Computed values

According to r2SCAN+rVV10, La2GeTe4 in I-42d has a ρ_calc of 6.54 g/cc, an energy relative to the most stable decomposition products of 166 meV atom⁻¹ and an atomisation energy per atom of 4.46 eV per atom.
At the DFT (r2SCAN) level, tetragonal Sc2Cu3 in No. 139 shows a shear modulus G of 41 GPa and a Young's modulus of 109 GPa.
According to r2SCAN+rVV10, SbAs3Te6 in Cm has a ρ_calc of 6.05 g/cc, an energy relative to the most stable decomposition products of 12 meV atom⁻¹ and an atomisation energy per atom of 2.71 eV per atom.
At the DFT (r2SCAN) level, a cubic Ca6SnO8(100) slab in No. 225 shows a surface energy of 0.80 J m⁻².
At the DFT (r2SCAN) level, tetragonal Sr2ZrO4 in No. 138 shows a ρ_calc of 5.08 g/cc, an energy relative to the most stable decomposition products of 14 meV atom⁻¹ and an atomisation energy per atom of 6.35 eV per atom.
At the DFT (r2SCAN) level, a stannite-type Cu2ZnGeTe4(110) slab shows a surface energy of 0.41 J m⁻².
At the G0W0@r2SCAN level, n = 2 Ruddlesden–Popper Sr3Ti2O7 (remark: or more) shows a G₀W₀ conduction-band effective mass in the heavy-mass direction of 50 m_0.
At the hybrid DFT (HSE06) level, rhombohedral Li7TaO6 in No. 146 shows a computed min. direct gap of 6.40 eV, a bandgap calculated with spin–orbit coupling (SOC) of 6.14 eV, a ρ_calc of 4.23 g/cc and an energy relative to the most stable decomposition products of 32 meV atom⁻¹.
According to an optimally tuned hybrid (PBE-based), monoclinic ScOF in P21/c has an offset of the lowest direct gap above the band gap, calculated with the optimally tuned hybrid of 0.14 eV, a tuned short-range Fock exchange fraction α of 26.9 % and a Wannier function spread (tuning orbital) of 1.09 Å².
According to anisotropic Eliashberg theory in r2SCAN, CaLaGa2 in Amm2 has an anisotropic Eliashberg Tc with the r2SCAN functional (incl. SOC correction, if any) of 1.0 K.
According to r2SCAN+rVV10, the (001) surface of Hf2Hg in I4/mmm has a surface energy of 1.77 J m⁻².
According to DFT (r2SCAN), an orthorhombic In2HfO5(101) slab in No. 62 has a surface energy of 0.99 J m⁻².